Simulation summary

Q: What does harmonic transition-state theory on r²SCAN+rVV10//rev-vdW-DF2 give for the surface reaction CH3CH2I_ads → CH2CH2I_ads + H_ads on Ru(0001) with 4.9 × 10¹⁴ cm⁻² of preadsorbed C2H5 (surface cell area 1.02 nm²) (remark: the same calculation in rev-vdW-DF2 missed its lab check on clean surfaces' barriers; an adsorbed state may be short-lived; the layer has a lower arrangement that the search missed; the barrier may be too high, as the path starts above the reactants' lowest state; the search may have missed a lower arrangement of the layer)?
A: The log10 of the backward rate constant in s⁻¹ (300 °C, per site at unit coverages) is 6.9.